rev-vdW-DF2 run on Rh(hfac)(CO)2 adsorbed on Rh(211) precovered with 5.6 CH3 per nm², 1.78 nm² cell, hfac: hexafluoroacetylacetonate (remark: this method missed its lab check on clean surfaces) finished: adsorption energy (negative if bound) = -1.87 eV, change in adsorption energy from the clean surface (positive if weaker) = 2.02 eV
r2SCAN+rVV10//rev-vdW-DF2 run on H2 adsorbed on Al/Co-terminated CoAl(110) precovered with 7.7 CH3 per nm², 0.91 nm² cell (remark: the same calculation in rev-vdW-DF2 missed its lab check on clean surfaces; it may split as it lands; the slab's lower magnetic state isn't used) finished: adsorption energy (negative if bound) = -0.06 eV
RPBE//rev-vdW-DF2 run on SiH3CH3/NiSi(111) (Ni/Si termination, Cp precoverage 1.9 nm⁻²), simulation cell of 1.54 nm² in the surface plane (remark: the same calculation in rev-vdW-DF2 missed its lab check on clean surfaces; an adsorbed state may be short-lived) finished: adsorption energy (negative if bound) = 0.09 eV
optB88-vdW//rev-vdW-DF2 run on H2 adsorbed on Al/Rh-terminated RhAl(110) precovered with 6.9 Cl per nm², 1.01 nm² cell (remark: the same calculation in rev-vdW-DF2 missed its lab check on clean surfaces) finished: adsorption energy (negative if bound) = -0.27 eV
optB88-vdW//rev-vdW-DF2 run on SiH3N(CH3)2/Si-terminated CoSi2(111) with an Co precoverage of 5.4 nm⁻², simulation cell of 1.12 nm² in the surface plane (remark: the same calculation in rev-vdW-DF2 missed its lab check on clean surfaces; an adsorbed state may be short-lived; it may split as it lands) finished: adsorption energy (negative if bound) = -2.85 eV
rev-vdW-DF2 run on BH3 on Ru(0001) with 11.8 preadsorbed O atoms per nm², simulation cell of 1.02 nm² in the surface plane (remark: this method missed its lab check on clean surfaces) finished: adsorption energy (negative if bound) = -1.46 eV, change in adsorption energy from the clean surface (positive if weaker) = 1.54 eV
r2SCAN+rVV10 run on MgCp2 adsorbed on Ge(100)-(2×1), with one OH and one H on each dimer, and every OH on the same side of the row, coverage 0.78 × 10¹⁴ cm⁻², molecular state (remark: not checked against measurements; partly dissociated, with a bond stretched by over 18%) finished: adsorption energy (negative if bound) = -1.01 eV
r2SCAN+rVV10 run on SiH3(NMe2) adsorbed on fluorinated MgO(111), with 13.1 bridging F per nm², coverage 1.09 × 10¹⁴ cm⁻², molecular state (remark: not checked against measurements) finished: adsorption energy (negative if bound) = -0.39 eV
r2SCAN+rVV10 run on SiMe3(NMe2) adsorbed on AlN(10-10), with one F on each top Al and one H on each top N, coverage 1.08 × 10¹⁴ cm⁻², molecular state (remark: not checked against measurements) finished: adsorption energy (negative if bound) = -0.65 eV
optB88-vdW//rev-vdW-DF2 run on F adatom on Si-terminated PtSi(011) (b < a < c setting) with 5.1 F nm⁻² preadsorbed, simulation cell of 1.58 nm² in the surface plane (remark: the same calculation in rev-vdW-DF2 missed its lab check on clean surfaces; the surface itself rearranges) finished: adsorption energy (negative if bound) = -4.79 eV, change in adsorption energy from the clean surface (positive if weaker) = 0.87 eV
RPBE//rev-vdW-DF2 run on adsorbed Si3H8 on the Si-terminated (110) surface of Mo3Si at a preadsorbed Si coverage of 8.9 atoms nm⁻², simulation cell of 1.35 nm² in the surface plane (remark: the same calculation in rev-vdW-DF2 missed its lab check on clean surfaces) finished: adsorption energy (negative if bound) = 0.28 eV
r2SCAN+rVV10 run on Zr(NMe2)4 adsorbed on bare monoclinic HfO2(001), coverage 0.95 × 10¹⁴ cm⁻², molecular state (remark: not checked against measurements; partly dissociated, with a bond stretched by over 18%; the clean slab may have lower forms) finished: adsorption energy (negative if bound) = -5.15 eV
RPBE//rev-vdW-DF2 run on CH3F on the (101) face of Al/Cu-terminated θ-CuAl2 (remark: the same calculation in rev-vdW-DF2 missed its lab check) finished: adsorption energy (negative if bound) = 0.06 eV, formation energy (against CH4(g), HF(g) and H2(g)) = 1.27 eV
optB88-vdW//rev-vdW-DF2 run on SiH2Cl2* on Si-terminated tetragonal WSi2(112) with Br* preadsorbed at 6.4 nm⁻², simulation cell of 1.24 nm² in the surface plane (remark: the same calculation in rev-vdW-DF2 missed its lab check on clean surfaces; the surface itself rearranges; an adsorbed state may be short-lived; the layer has a lower arrangement that the search missed) finished: adsorption energy (negative if bound) = -0.49 eV, change in adsorption energy from the clean surface (positive if weaker) = -0.03 eV
RPBE run on OH adsorbed on TiN(111), with a full layer of F in the places of the next N, coverage 1.08 per nm², intact (remark: not checked against measurements; an idealized termination; at best metastable, as a reacted form is lower in r2SCAN+rVV10; a bond of the surface opens) finished: adsorption energy (negative if bound) = -2.55 eV
RPBE-D3//r2SCAN+rVV10 run on N2O adsorbed on GaN(0001), with OH on three in four of the top Ga atoms and H2O on the rest, coverage 0.95 per nm², intact (remark: not checked against measurements; the slab has an unscreened polarization field; the surface is metastable, as it has a lower form) finished: adsorption energy (negative if bound) = -0.20 eV